We ran LDA on a free-standing 2D crystal of ordered Zr0.5Ti0.5SnS2Se2 (remark: doubtful: it includes the strain energy of another functional's geometry) and found that its energy of mixing from TiSnS2Se2 and ZrSnS2Se2 as such sheets is 1.902 meV/atom.